DFT results

compound; space group; case; theory; vacuum work function [eV]; experimental value
LaZn2Ga4(100) slab; P-4m2; -; DFT (PBEsol); 2.47; -
ZrTe; R-3m; (0001) surface; r2SCAN meta-GGA; 5.07; -
Ta2VO6(105) slab; I4_1/amd; -; r2SCAN meta-GGA; 4.18; -
V2Re(116) slab; I4/mmm; -; r2SCAN meta-GGA; 4.05; -
Y6Pt7Cu(3-1-21) slab; R-3; -; r2SCAN meta-GGA; 3.52; -
Fe9Al2B9(010) slab; Cmcm; -; r2SCAN meta-GGA; 4.05; -
ZrCu2As2(01-13) slab; P-3m1; -; r2SCAN meta-GGA; 4.52; -
TaW7(112) slab; P4/mmm; -; r2SCAN meta-GGA; 4.80; -
Pa2C(0001) slab; P-3m1; -; r2SCAN meta-GGA; 3.22; -
Ni8Al2P(116) slab; I4/mmm; non-spin-polarized; r2SCAN meta-GGA; 4.92; -
LaGd(10-12) slab; P6_3/mmc; -; r2SCAN meta-GGA; 3.20; -
Ru4ZnAl2Sn(113) slab; P4/mmm; -; r2SCAN+rVV10; 4.66; -
Zr3Ta2Si3C(0001) slab; P6_3/mcm; -; r2SCAN meta-GGA; 3.45; -
Nb3Mo2Si3C; P63/mcm; (21-30) surface; r2SCAN meta-GGA; 4.58; -
Fe5Co4Si; Cmmm; (131) surface; r2SCAN meta-GGA; 4.30; -
LiCu3; P63/mmc; (0001) surface; r2SCAN meta-GGA; 4.03; -
HfAl2Ge; I4/mmm; (110) surface; r2SCAN meta-GGA; 4.10; -
Mn5Si3-type Ti5Si3(11-22) slab; -; -; DFT (PBEsol); 3.95; Ti5Si3 (P63/mcm): work function 3.71 eV
MgZr2N; R-3m; (10-14) surface; r2SCAN meta-GGA; 3.69; -
YbCoGe2; Cmcm; (111) surface, no spin; r2SCAN meta-GGA; 3.87; -
KLa3Te4; I4/mmm; (101) surface; r2SCAN+rVV10; 2.60; -
LiMgAl2(111) slab; I4/mmm; -; r2SCAN meta-GGA; 3.83; -
YWSi; P4/nmm; (001) surface; r2SCAN meta-GGA; 2.88; -
NiPd2Si3(012) slab; Pnma; non-spin-polarized; r2SCAN meta-GGA; 4.68; -
ReGaSi(010) slab; Fdd2; -; r2SCAN+rVV10; 4.57; -
VNi2Be; P4/mmm; (102) surface, no spin; r2SCAN meta-GGA; 5.04; -
Nb2B(100) slab; I4/mcm; -; r2SCAN meta-GGA; 4.16; -
Re5Ge3(101) slab; I4/mcm; -; r2SCAN meta-GGA; 4.71; -
HfPd2Hg2(001) slab; P4/nmm; -; r2SCAN+rVV10; 4.24; -
TaNiPd2(101) slab; I4/mmm; non-spin-polarized; r2SCAN meta-GGA; 4.57; -
VFeSn(100) slab; F-43m; -; r2SCAN meta-GGA; 3.77; -
Li3Ni2ZnAs3(120) slab; Amm2; non-spin-polarized; r2SCAN+rVV10; 3.70; -